First-principles data

| Formula | Symmetry | Method | max. atomic spin moment m$_s$ [μB] |
|---|---|---|---|
| trigonal CsVS$_2$O$_8$ | P-3, No. 147 | vdW-DF-cx | 1.848 |
| trigonal Li$_{14}$Mn$_2$O$_9$ | P-3, No. 147 | N12 | 4.112 |